Calculations on adsorption of OH on fluorinated wurtzite ZnO(0001) carrying 5.6 bridging F per square nanometre (adsorbed as the whole molecule, 0.92 per square nanometre) with r2SCAN+rVV10 (remark: the program warned about an electronic state; a self-trapped state could be lower; the gap nearly closes, so it's sensitive to the cell and method; the slab has an unscreened polarization field) yield an E_ads,nl (nonlocal dispersion part of the adsorption energy) of -0.11 eV, a change in zero-point vibrational energy on adsorption of 0.14 eV and a highest harmonic wavenumber of the adsorbate of 3820 cm-1.